{"formula": "B20 FeGe", "sg": "P2_13, no. 198", "xc": "r²SCAN", "volumetric mass density [g/cc]": 8.10, "energy of cohesion [eV per atom]": 4.16, "D(EF) [per eV per atom]": 0.302}
{"formula": "triclinic CrRuSbO7", "sg": "P1, no. 1", "xc": "r²SCAN+U+rVV10", "volumetric mass density [g/cc]": 5.59, "E_hull (compound itself excluded from the hull) [meV atom⁻¹]": 42, "D(EF) [per eV per atom]": 0.11}
{"formula": "tetragonal DyNiPtO4", "sg": "P4/mmm, no. 123", "xc": "r²SCAN+U", "formation enthalpy [eV per atom]": -1.73}
{"formula": "monoclinic Bi2IrO5", "sg": "C2/m, no. 12", "xc": "r²SCAN+rVV10", "formation enthalpy [eV per atom]": -1.15}
{"formula": "CaWS4", "sg": "I41/a", "xc": "r²SCAN", "volumetric mass density [g/cc]": 3.99, "energy of cohesion [eV per atom]": 4.71}
{"formula": "tetragonal PmUSn3", "sg": "P-4m2, no. 115", "xc": "r²SCAN", "cell volume per atom [A^3/atom]": 27.7}
{"formula": "orthorhombic Li6Al3TaF20", "sg": "Cmm2, no. 35", "xc": "r²SCAN", "calculated band gap [eV]": 2.47}
{"formula": "orthorhombic Li2BeCl4", "sg": "Fddd, no. 70", "xc": "r²SCAN", "B0 [GPa]": 16}
{"formula": "PdS2O7", "sg": "Cmcm", "xc": "vdW-DF-cx", "total magnetic moment per atom [μ_B/atom]": 0.00}
{"formula": "monoclinic SrCa2BiN3", "sg": "C2/m, no. 12", "xc": "r²SCAN", "site magnetic moment (max.) [μB]": 0.22, "volume magnetization μ0M [T]": 0.00, "unsigned degree of spin polarisation at EF [%]": 0.00, "FM stabilisation energy against the most favourable competing order [meV per magnetic atom]": -27}
{"formula": "tetragonal Sr3Cu2O4", "sg": "P4/mmm, no. 123", "xc": "r²SCAN", "total magnetic moment per atom [μ_B/atom]": 0.00}
{"formula": "trigonal NiScSe", "sg": "P3, no. 143", "xc": "r²SCAN+rVV10", "volumetric mass density [g/cc]": 5.67, "E_hull (compound itself excluded from the hull) [meV atom⁻¹]": 83, "energy of cohesion [eV per atom]": 5.15, "D(EF) [per eV per atom]": 0.58}
{"formula": "tetragonal Mo3Mn", "sg": "P4/nmm, no. 129", "case": "(104)-oriented surface", "xc": "r²SCAN", "WF [eV]": 4.57}
{"formula": "triclinic AlGe5", "sg": "P-1, no. 2", "xc": "r²SCAN", "formation enthalpy [eV per atom]": 0.07}
{"formula": "orthorhombic Pd2InF7", "sg": "C222_1, no. 20", "xc": "r²SCAN", "E_hull (compound itself excluded from the hull) [meV atom⁻¹]": 30, "energy of cohesion [eV per atom]": 3.61}
{"formula": "NiSc2SbO6", "sg": "R-3", "xc": "r²SCAN+U+rVV10", "volumetric mass density [g/cc]": 4.93, "E_hull (compound itself excluded from the hull) [meV atom⁻¹]": 71}